Hf2MoSiC4 (P3m1) by DFT-r2SCAN => lowest q = 0 optical phonon frequency ν<sub>opt</sub> (minus sign if imaginary) 36.04 cm-1
TiZrHf<sub>2</sub>O<sub>8</sub> (Cmm2, No. 35), +2.4% biaxial strain in the (001) plane, other dimensions held by DFT-PBEsol => lowest q = 0 optical phonon frequency ν<sub>opt</sub> (minus sign if imaginary) -37.60 cm-1, mean electronic dielectric constant ε<sub>∞</sub> 5.540, n<sub>∞</sub> (orientational average) 2.354
W<sub>2</sub>InScO<sub>8</sub> (P-3m1, No. 164), at 8 GPa by DFT-r2SCAN => lowest q = 0 optical phonon frequency ν<sub>opt</sub> (minus sign if imaginary) -91.91 cm-1, mean electronic dielectric constant ε<sub>∞</sub> 3.931, n<sub>∞</sub> (orientational average) 1.983, birefringence Δn (n<sub>e</sub> − n<sub>o</sub>) -0.131
CuMgSrSi<sub>2</sub> (I-4m2, No. 119) by DFT-HSE06 => lowest q = 0 optical phonon frequency ν<sub>opt</sub> (minus sign if imaginary) 110.4 cm-1
HgBeS<sub>2</sub> (Pmc2<sub>1</sub>, No. 26) by DFT-PBEsol => lowest q = 0 optical phonon frequency ν<sub>opt</sub> (minus sign if imaginary) 30.52 cm-1
CuKS (P-6m2, No. 187) by SG4 => lowest q = 0 optical phonon frequency ν<sub>opt</sub> (minus sign if imaginary) 115.2 cm-1
GaAlP2 (C2/m) by DFT-PBEsol => lowest q = 0 optical phonon frequency ν<sub>opt</sub> (minus sign if imaginary) 70.99 cm-1, orientation-averaged phonon thermal conductivity at 300 K 29.33 W/(m K), mean κ<sub>lat</sub> of the monoisotopic crystal at T = 300 K 30.02 W/(m K)
Ni<sub>3</sub>Hf (Pm-3m, No. 221) by SOGGA => lowest q = 0 optical phonon frequency ν<sub>opt</sub> (minus sign if imaginary) 153.1 cm-1
paraelectric barium monoaluminate, -1.5% uniaxial strain along [1-100] by PET-MAD-S 1.6+D3(BJ) (machine-learned potential) => lowest q = 0 optical phonon frequency ν<sub>opt</sub> (minus sign if imaginary) 75.45 cm-1
Ba2CuO2I (R-3m) by DFT-PBEsol => lowest q = 0 optical phonon frequency ν<sub>opt</sub> (minus sign if imaginary) 43.84 cm-1, mean electronic dielectric constant ε<sub>∞</sub> 4.212, orientation-averaged phonon thermal conductivity at 300 K 3.170 W/(m K), lattice thermal conductivity perpendicular to the c axis at 300 K 3.407 W/(m K), c-axis phonon thermal conductivity κ<sub>ph</sub> at T = 300 K 2.698 W/(m K), mean κ<sub>lat</sub> of the monoisotopic crystal at T = 300 K 3.180 W/(m K)
Li2Ga (Cmcm), -2% uniaxial strain along [010] by DFT-HSE06 => lowest q = 0 optical phonon frequency ν<sub>opt</sub> (minus sign if imaginary) 72.92 cm-1
GaZn<sub>2</sub>Y<sub>3</sub> (P4/mmm, No. 123) by DFT-HSE06 => lowest q = 0 optical phonon frequency ν<sub>opt</sub> (minus sign if imaginary) 84.46 cm-1
In4AlN2Sb3 (R3m) by DFT-r2SCAN => lowest q = 0 optical phonon frequency ν<sub>opt</sub> (minus sign if imaginary) 23.37 cm-1
CaMgPH (R-3m) by MACE-MPA-0 (machine-learned potential) => lowest q = 0 optical phonon frequency ν<sub>opt</sub> (minus sign if imaginary) 115.9 cm-1
Ba3Ca (Cmmm) by DFT-r2SCAN => lowest q = 0 optical phonon frequency ν<sub>opt</sub> (minus sign if imaginary) 23.55 cm-1, λ<sub>e</sub>-ph 0.242, mean free path of electrons at 300 K 8.582 nm
Ca<sub>3</sub>Sr<sub>3</sub>GeO<sub>8</sub> (C2/m, No. 12), +3% biaxial strain in the (001) plane, other dimensions held by DFT-PBEsol => lowest q = 0 optical phonon frequency ν<sub>opt</sub> (minus sign if imaginary) 56.45 cm-1, mean electronic dielectric constant ε<sub>∞</sub> 3.713, n<sub>∞</sub> (orientational average) 1.927